First-principles data

r²SCAN run on Be4LiP3 (0001) (R-3m) finished: E_surf = 0.51 J/m2
HSE run on AlNa3Se3 (P21/c) finished: calculated smallest direct band-gap energy Eg,dir = 3.68 eV, calculated Eg (with SOC) = 3.49 eV
a hydrogen-like model (on r2SCAN+rVV10's band mass) run on Cd2HgTe3 (Cc), Ag_i center (remark: a hydrogen-like estimate) finished: donor ionization energy ΔED from the conduction band edge = 0.01 eV, deepest defect level measured from the nearest band edge = 0.01 eV
r²SCAN run on Bi3O11Pt3 (Pn-3) finished: bulk elastic modulus = 161 GPa
r²SCAN run on Al4CoSr (Pmma) finished: ΔEf = -0.36 eV atom⁻¹
r²SCAN run on CeNOsP (P4/nmm) finished: relative area of the {001} form in the equilibrium morphology = 12.1 %
r²SCAN run on CuSn12Si16P3 (P1) finished: volume = 24.6 Å³ per atom
r²SCAN run on Ga15Mg2Sr2 (10-14) (R-3m) finished: E_surf = 0.58 J/m2
r2SCAN+rVV10 run on O10Sn2Ti3 (P-421m) finished: magnetic moment = 0.00 μB per atom
r²SCAN run on Zn4OS3 (P-43m) finished: magnetic moment = 0.00 μB per atom
band alignment in G0W0 (on r2SCAN's bands) run on BBeLiO3 (10-1) (P21/c) finished: ionization energy (G0W0) = 9.13 eV, E_vac − E_CBM (G0W0, most stable face) = -0.71 eV
r²SCAN run on Ta3W (Immm), (011) surface finished: E_surf = 3.03 J/m2
r2SCAN+rVV10 run on N2S3O5 (P21/c) finished: mass per unit volume = 2.44 g/cc, E_compound − E_competing phases = 207 meV/atom, cohesion energy = 3.91 eV atom⁻¹
r²SCAN run on MoN2Y (C2/m) finished: bulk elastic modulus = 240 GPa
r2SCAN+rVV10 run on CaCu6Ge2 (I4/mmm) finished: shear modulus μ = 43 GPa, Young modulus = 115 GPa
r2SCAN, harmonic run on AsPSiZn (I212121) finished: lowest zone-center optical phonon frequency from r2SCAN (imaginary modes shown as negative) = 93 cm^-1, r2SCAN maximum zone-center phonon frequency without the nonanalytic correction = 464 cm^-1, r2SCAN minimum phonon frequency ω_min over cell-doubling modes (< 0 if imaginary) = 72 cm^-1, frequency of the leading phonon instability in r²SCAN (negative, 0 if no mode is unstable) = 0 cm^-1, ω_max (r2SCAN) = 480 cm^-1, average phonon frequency (r2SCAN) = 251 cm^-1